Computed values

- the reaction cyclo[CCHCHCHCH]* → cyclo[CCCHCHCH]* + H* on Al-terminated Ni2Al3(10-11): harmonic transition-state theory on rev-vdW-DF2 (remark: this method missed its lab check on barriers; the barrier may be far too high, as the path may not begin at the reactant's lowest pose) log10 k_fwd (s⁻¹) at 200 °C 0.0, log10 k_fwd (s⁻¹) at 300 °C 2.3, log10 k_fwd (s⁻¹) at 400 °C 3.9, log10 of the backward rate constant in site⁻¹ s⁻¹ at 300 °C and unit coverages -1.8
- AlI3(ad) → AlI2(ad) + I(ad) on Al/Ir-terminated IrAl(110) precovered with 9.8 × 10¹⁴ F atoms/cm², in-plane cell area 1.02 nm²: harmonic transition-state theory on optB88-vdW//rev-vdW-DF2 (remark: the same calculation in rev-vdW-DF2 missed its lab check on clean surfaces' barriers; the surface itself rearranges; the layer rearranges into a higher form than its reference, and a lower one may exist; an adsorbate has partly split; it may split as it lands; a ligand has nearly left the adsorbed molecule; the layer has a lower arrangement that the search missed; the barrier may be too high, as the path starts above the reactants' lowest state; the saddle has no imaginary mode on a rigid slab; the search may have missed a lower arrangement of the layer; may include a further rebuilding of the surface; may be too fast, as any rise to the separated fragments isn't counted) log10 k_fwd (s⁻¹) at 200 °C 7.9, log10 k_fwd (s⁻¹) at 300 °C 8.6, log10 k_fwd (s⁻¹) at 400 °C 9.1
- reaction Al(CH3CH(CH2)CH3)2(Me-amd)* → Al(CH3CH(CH2)CH3)2* + Me-amd* on Al/Cu-terminated θ-CuAl2(101), Me-amd: N,N'-dimethylacetamidinate: harmonic transition-state theory on rev-vdW-DF2 (remark: this method missed its lab check on barriers) log10 k_fwd (s⁻¹) at 200 °C 10.9, log10 k_fwd (s⁻¹) at 300 °C 11.4, log10 k_fwd (s⁻¹) at 400 °C 11.7, log10 of the backward rate constant in site⁻¹ s⁻¹ at 300 °C and unit coverages 10.6, log10 of the fraction of gas-phase collisions with the surface that lead to reaction at 300 °C 0.0
- reaction Ir(EtCp)(chd)* + O* → Ir(cyclo[CH2CHCHCHCHCH])(EtCp)* + OH* on Ir(111) precovered with 5.0 O per nm², 1.61 nm² cell, chd: 1,3-cyclohexadiene: harmonic transition-state theory on RPBE//rev-vdW-DF2 (remark: an adsorbed state may be short-lived; may be too fast, as any rise to the separated fragments isn't counted) 200 °C forward rate constant per site at unit coverages, log10(k/s⁻¹) 3.7, 300 °C forward rate constant per site at unit coverages, log10(k/s⁻¹) 5.4, 400 °C forward rate constant per site at unit coverages, log10(k/s⁻¹) 6.6
- the reaction Ru(EtCp)(dmpd)* → Ru(cyclo[C(CHCH3)CHCHCHCH])(dmpd)* + H* on Ru(0001) precovered with 7.5 CO per nm², 1.59 nm² cell, dmpd: 2,4-dimethylpentadienyl: harmonic transition-state theory on r2SCAN+rVV10//rev-vdW-DF2 (remark: the same calculation in rev-vdW-DF2 missed its lab check on clean surfaces' barriers; may be too fast, as any rise to the separated fragments isn't counted) log10 k_fwd (s⁻¹) at 200 °C 9.7, log10 k_fwd (s⁻¹) at 300 °C 10.3, log10 k_fwd (s⁻¹) at 400 °C 10.8
- elementary step cyclo[CH(SiCl)CHCHCHCH]_ads → Cp_ads + SiCl_ads at the silicon-terminated Mo5Si3(110) surface: harmonic transition-state theory on optB88-vdW//rev-vdW-DF2 (remark: the same calculation in rev-vdW-DF2 missed its lab check on barriers) log10 k_fwd (s⁻¹) at 200 °C 5.4, log10 k_fwd (s⁻¹) at 300 °C 6.8, log10 k_fwd (s⁻¹) at 400 °C 7.8, log10 of the backward rate constant in site⁻¹ s⁻¹ at 300 °C and unit coverages 9.4
- reaction Mo((CH3)3CN)(N(CH3)2)* → Mo((CH3)3CN)* + N(CH3)2* on Mo/Si-terminated tetragonal MoSi2(110): harmonic transition-state theory on optB88-vdW//rev-vdW-DF2 (remark: the same calculation in rev-vdW-DF2 missed its lab check on barriers) log10 k_fwd (s⁻¹) at 200 °C -3.0, log10 k_fwd (s⁻¹) at 300 °C -0.3, log10 k_fwd (s⁻¹) at 400 °C 1.7, log10 of the backward rate constant in site⁻¹ s⁻¹ at 300 °C and unit coverages 8.7
- Si2H6(ads) → SiH3SiH2(ads) + H(ads) on TaSi2(10-12) (Si termination, Cl precoverage 9.2 nm⁻²), in-plane cell area 1.53 nm²: harmonic transition-state theory on r2SCAN+rVV10//rev-vdW-DF2 (remark: the same calculation in rev-vdW-DF2 missed its lab check on clean surfaces' barriers; the surface itself rearranges; the layer rearranges into a lower form than its reference; it may split as it lands; the layer has a lower arrangement that the search missed; counts from the reactant's rearranged layer; the top may be too high, as its layer is in a higher form than the reactant's; may include a further rebuilding of the surface; the layer is metastable; no saddle was found on the path) log10 k_fwd (s⁻¹) at 200 °C -6.3, log10 k_fwd (s⁻¹) at 300 °C -3.4, log10 k_fwd (s⁻¹) at 400 °C -1.3
- surface reaction cyclo[C(CH3)(SiI2)CHCHCHCH](ads) → cyclo[C(CH3)(SiI)CHCHCHCH](ads) + I(ads) on ScSi(010) with Sc/Si termination (cell with c < a < b): harmonic transition-state theory on r2SCAN+rVV10//rev-vdW-DF2 (remark: the same calculation in rev-vdW-DF2 missed its lab check on barriers; a pose with a barely broken bond is lower; further bonds break past the saddle) log10 k_fwd (s⁻¹) at 200 °C 10.0, log10 k_fwd (s⁻¹) at 300 °C 10.4, log10 k_fwd (s⁻¹) at 400 °C 10.7
- the reaction RhF6* → RhF5* + F* on Si-terminated MnP-type RhSi(011) (axes b < a < c) precovered with 7.6 I per nm², 1.58 nm² cell: harmonic transition-state theory on optB88-vdW//rev-vdW-DF2 (remark: the same calculation in rev-vdW-DF2 missed its lab check on clean surfaces' barriers; the layer rearranges into a higher form than its reference, and a lower one may exist; may be too fast, as any rise to the separated fragments isn't counted) log10 k_fwd (s⁻¹) at 200 °C 9.8, log10 k_fwd (s⁻¹) at 300 °C 10.3, log10 k_fwd (s⁻¹) at 400 °C 10.6
- elementary step CH2CCH* → CH2* + CHC* on HfN(100) with mixed Hf/N termination: harmonic transition-state theory on optB88-vdW//rev-vdW-DF2 (remark: the same calculation in rev-vdW-DF2 missed its lab check on barriers) log10 k_fwd (s⁻¹) at 200 °C 0.0, log10 k_fwd (s⁻¹) at 300 °C 2.2, log10 k_fwd (s⁻¹) at 400 °C 3.7, log10 of the backward rate constant in site⁻¹ s⁻¹ at 300 °C and unit coverages 8.5
- SiF3N(CH3)2(ads) → SiF2N(CH3)2(ads) + F(ads) on C54-TiSi2(131) (Si/Ti termination, a < b < c): harmonic transition-state theory on r2SCAN+rVV10//rev-vdW-DF2 (remark: the same calculation in rev-vdW-DF2 missed its lab check on barriers; DFT didn't follow the whole path) log10 k_fwd (s⁻¹) at 200 °C 9.7, log10 k_fwd (s⁻¹) at 300 °C 10.1, log10 k_fwd (s⁻¹) at 400 °C 10.4, log10 of the backward rate constant in site⁻¹ s⁻¹ at 300 °C and unit coverages -3.0, log10 of the fraction of gas-phase collisions with the surface that lead to reaction at 300 °C 0.0
- reaction CoCp2* → Co(Cp)* + (Cp)* on Co/Si-terminated CoSi(100) precovered with 20.5 Co per nm², in-plane cell area 1.56 nm²: harmonic transition-state theory on RPBE//rev-vdW-DF2 (remark: may include the slab's own magnetism; it may split as it lands; the path may rise further; only an estimate, as no saddle converged; may be too fast, as any rise to the separated fragments isn't counted) log10 k_fwd (s⁻¹) at 200 °C -3.1, log10 k_fwd (s⁻¹) at 300 °C -0.4, log10 k_fwd (s⁻¹) at 400 °C 1.5
- decomposition of surface-bound MoOCl3 to surface-bound MoOCl2 and chlorine adatom on Mo(321): harmonic transition-state theory on optB88-vdW//rev-vdW-DF2 (remark: the same calculation in rev-vdW-DF2 missed its lab check on barriers; it probably has a faster way to split; no saddle, as the path falls straight to the products) log10 k_fwd (s⁻¹) at 200 °C 12.1
- reaction Ti(CH3)Cl3* → TiCl3* + CH3* on Al-terminated γ-TiAl(110) precovered with 6.6 C2H5 per nm², in-plane cell area 1.37 nm²: harmonic transition-state theory on optB88-vdW//rev-vdW-DF2 (remark: the same calculation in rev-vdW-DF2 missed its lab check on clean surfaces' barriers; the surface itself rearranges; an adsorbed state may be short-lived; the barrier may be far too high, as the path may not begin at the reactant's lowest pose; the layer rearranges into a higher form than its reference, and a lower one may exist; may include a further rebuilding of the surface; may be too fast, as any rise to the separated fragments isn't counted) log10 k_fwd (s⁻¹) at 200 °C -25.1, log10 k_fwd (s⁻¹) at 300 °C -19.1, log10 k_fwd (s⁻¹) at 400 °C -14.9
- reaction Ni(iPr-dad)2* → Ni(CH3CH(CH3)NCHCHNC(CH3)CH3)(iPr-dad)* + H* on Ni/Si-terminated NiSi(111) precovered with 3.9 CH3 per nm², 1.54 nm² cell, iPr-dad: 1,4-diisopropyl-1,4-diazabutadiene: harmonic transition-state theory on r2SCAN+rVV10//rev-vdW-DF2 (remark: the same calculation in rev-vdW-DF2 missed its lab check on clean surfaces' barriers; may be too fast, as any rise to the separated fragments isn't counted) log10 k_fwd (s⁻¹) at 200 °C 10.9, log10 k_fwd (s⁻¹) at 300 °C 11.0, log10 k_fwd (s⁻¹) at 400 °C 11.1
- the reaction Ni(cyclo[CCHCHCHCH])(Cp)* → Ni(Cp)* + cyclo[CCHCHCHCH]* on Ni-terminated δ-Ni2Si(100) (axes b < a < c): harmonic transition-state theory on rev-vdW-DF2 (remark: this method missed its lab check on barriers; an adsorbate's ring lies on the surface, and has nearly left its metal) log10 k_fwd (s⁻¹) at 200 °C 7.0, log10 k_fwd (s⁻¹) at 300 °C 8.1, log10 k_fwd (s⁻¹) at 400 °C 8.8
- H* elimination step MeCp* → cyclo[C(CH2)CHCHCHCH]* + H* at Rh(100): harmonic transition-state theory on r2SCAN+rVV10//rev-vdW-DF2 (remark: the same calculation in rev-vdW-DF2 missed its lab check on barriers) log10 k_fwd (s⁻¹) at 200 °C 10.4, log10 k_fwd (s⁻¹) at 300 °C 10.7, log10 k_fwd (s⁻¹) at 400 °C 11.0, log10 of the backward rate constant in site⁻¹ s⁻¹ at 300 °C and unit coverages 6.5
- the reaction Al(CH3)3* → Al(CH3)2* + CH3* on Al-terminated RuAl(100) precovered with 2.5 Me-amd per nm², 1.61 nm² cell, Me-amd: N,N'-dimethylacetamidinate: harmonic transition-state theory on optB88-vdW//rev-vdW-DF2 (remark: the same calculation in rev-vdW-DF2 missed its lab check on clean surfaces' barriers; the layer rearranges into a higher form than its reference, and a lower one may exist) log10 k_fwd (s⁻¹) at 200 °C 3.8, log10 k_fwd (s⁻¹) at 300 °C 5.5, log10 k_fwd (s⁻¹) at 400 °C 6.6, log10 of the backward rate constant in site⁻¹ s⁻¹ at 300 °C and unit coverages 6.1
- reaction AlH(N(CH3)2)* → Al(N(CH3)2)* + H* on Al-terminated NiAl(100): harmonic transition-state theory on rev-vdW-DF2 (remark: this method missed its lab check on barriers) log10 k_fwd (s⁻¹) at 200 °C 10.1, log10 k_fwd (s⁻¹) at 300 °C 10.7, log10 k_fwd (s⁻¹) at 400 °C 11.1, log10 of the backward rate constant in site⁻¹ s⁻¹ at 300 °C and unit coverages 9.2
- the reaction ZrBr* + H* → Zr* + HBr* on Si-terminated ZrSi2(021) (axes c < a < b): harmonic transition-state theory on RPBE//rev-vdW-DF2 (remark: the path's real top is probably higher; probably too high; only an estimate, as no saddle converged) 200 °C forward rate constant per site at unit coverages, log10(k/s⁻¹) -15.4, 300 °C forward rate constant per site at unit coverages, log10(k/s⁻¹) -10.2, 400 °C forward rate constant per site at unit coverages, log10(k/s⁻¹) -6.6
- the reaction AlH(CH3)2* → Al(CH3)2* + H* on Al/Sc-terminated Al3Sc(111) precovered with 4.3 N(CH3)2 per nm², 1.16 nm² cell: harmonic transition-state theory on optB88-vdW//rev-vdW-DF2 (remark: the same calculation in rev-vdW-DF2 missed its lab check on clean surfaces' barriers) log10 k_fwd (s⁻¹) at 200 °C 9.9, log10 k_fwd (s⁻¹) at 300 °C 10.4, log10 k_fwd (s⁻¹) at 400 °C 10.7, log10 of the backward rate constant in site⁻¹ s⁻¹ at 300 °C and unit coverages 10.4
- AlBr2Cl* → AlBr2* + Cl* over the clean Al-terminated D023-ZrAl3(110) surface: harmonic transition-state theory on RPBE//rev-vdW-DF2 log10 k_fwd (s⁻¹) at 200 °C 11.9, log10 k_fwd (s⁻¹) at 300 °C 12.1, log10 k_fwd (s⁻¹) at 400 °C 12.2, log10 of the backward rate constant in site⁻¹ s⁻¹ at 300 °C and unit coverages 10.4, log10 of the fraction of gas-phase collisions with the surface that lead to reaction at 300 °C 0.0
- reaction AlH2(N(CH3)2)* → AlH2* + N(CH3)2* on Al/Cu-terminated η2-CuAl(001) (axes b < c < a): harmonic transition-state theory on optB88-vdW//rev-vdW-DF2 (remark: the same calculation in rev-vdW-DF2 missed its lab check on barriers) log10 k_fwd (s⁻¹) at 200 °C 2.1, log10 k_fwd (s⁻¹) at 300 °C 4.0, log10 k_fwd (s⁻¹) at 400 °C 5.4, log10 of the backward rate constant in site⁻¹ s⁻¹ at 300 °C and unit coverages 7.5, log10 of the fraction of gas-phase collisions with the surface that lead to reaction at 300 °C 0.0
- conversion of adsorbed Ta(N(CH3)2)5(NH3) into adsorbed Ta(N(CH3)2)5(NH2) plus adsorbed H on the N-terminated (10-11) surface of ε-TaN: harmonic transition-state theory on r2SCAN+rVV10//rev-vdW-DF2 (remark: the same calculation in rev-vdW-DF2 missed its lab check on barriers; further bonds break past the saddle) log10 k_fwd (s⁻¹) at 200 °C 3.8, log10 k_fwd (s⁻¹) at 300 °C 5.4, log10 k_fwd (s⁻¹) at 400 °C 6.5, log10 of the backward rate constant in site⁻¹ s⁻¹ at 300 °C and unit coverages -13.0
- the reaction SiHCl3* → SiCl3* + H* on Si-terminated tetragonal WSi2(112) precovered with 12.9 O per nm², 1.24 nm² cell: harmonic transition-state theory on rev-vdW-DF2 (remark: this method missed its lab check on clean surfaces' barriers; the surface itself rearranges; may include a further rebuilding of the surface) log10 k_fwd (s⁻¹) at 200 °C 0.5, log10 k_fwd (s⁻¹) at 300 °C 2.6, log10 k_fwd (s⁻¹) at 400 °C 4.1, log10 of the backward rate constant in site⁻¹ s⁻¹ at 300 °C and unit coverages -0.1, decadic logarithm of the reactive sticking coefficient at 300 °C in the absence of blocking by the layer -9.5
- SiCl3OC(CH3)(CHC(CH3)(O))(a) → SiCl2OC(CH3)(CHC(CH3)(O))(a) + Cl(a) on CoSi2 (110) with Co/Si termination: harmonic transition-state theory on RPBE//rev-vdW-DF2 (remark: a lower, chelated state may have been missed; DFT didn't follow the whole path; the reactant is unbound in this method, so this means little) log10 k_fwd (s⁻¹) at 200 °C 4.3, log10 k_fwd (s⁻¹) at 300 °C 5.7, log10 k_fwd (s⁻¹) at 400 °C 6.6